First-principles data

B1 ZrN(001) surface, slab thickness = 13.7 Å
functional: DFT-PBE
remark: doubtful: it includes the strain energy of another functional's geometry
surface energy γ: 1.34 J m⁻²

Mn<sub>2</sub>Fe<sub>3</sub>(100) surface (#12), slab thickness = 10.4 Å
functional: DFT (LDA)
remark: doubtful
surface energy γ: 3.78 J m⁻²

ordered Cd<sub>0.6</sub>Hg<sub>0.4</sub>S<sub>0.8</sub>Se<sub>0.2</sub>(11-20) surface (#160), slab thickness = 6.4 Å
functional: PBEsol+D3
remark: doubtful: it includes the strain energy of another functional's geometry
surface energy γ: 0.59 J m⁻²

RhPt(11-20) surface (#166), slab thickness = 5.4 Å
functional: DFT-PBEsol
surface energy γ: 2.61 J m⁻²

chalcopyrite CuAlSe<sub>2</sub>(110) surface, slab thickness = 8.0 Å
functional: DFT-PBE
surface energy γ: 0.36 J m⁻²

Ge<sub>2</sub>SiC(11-20) surface (#156), slab thickness = 7.1 Å
functional: DFT-PBE
remark: doubtful: it includes the strain energy of another functional's geometry
surface energy γ: 0.45 J m⁻²

LaNiSnH<sub>2</sub>(11-20) surface (#194), slab thickness = 4.4 Å
functional: DFT-PBE
surface energy γ: 0.99 J m⁻²

InBiGaAlSb<sub>4</sub>(100) surface (#82), slab thickness = 6.4 Å
functional: DFT-PBEsol
surface energy γ: 0.29 J m⁻²

Hg2CuTi-type Cr<sub>2</sub>CoAl(110) surface, slab thickness = 4.0 Å
functional: DFT-PBE
remark: doubtful
surface energy γ: 2.17 J m⁻²

C40 MoSi<sub>2</sub>(0001) surface, slab thickness = 8.8 Å
functional: DFT (LDA)
remark: doubtful: it includes the strain energy of another functional's geometry
surface energy γ: 2.42 J m⁻²

NiAl(10-10) surface (#166), slab thickness = 7.0 Å
functional: DFT-PBEsol
surface energy γ: 1.61 J m⁻²

CoNiGeSi(100) surface (#4), slab thickness = 9.0 Å
functional: DFT-PBEsol
surface energy γ: 1.14 J m⁻²

t-HfO<sub>2</sub>(100) surface, slab thickness = 8.9 Å
functional: DFT-PBEsol
surface energy γ: 1.65 J m⁻²

rocksalt CaO(001) surface, slab thickness = 9.7 Å
functional: MACE-MPA-0 (machine-learned potential)
surface energy γ: 0.68 J m⁻²
observed: CaO (Fm-3m): mean surface energy = 1.31 J/m² (298 K, surface enthalpy)

PbFCl (P63/mmc), (11-20) surface, 6.4 Å film
functional: DFT-r2SCAN
surface energy γ: 0.41 J m⁻²

MnP-type NiGe(010) surface, slab thickness = 5.2 Å
functional: DFT (LDA)
surface energy γ: 1.87 J m⁻²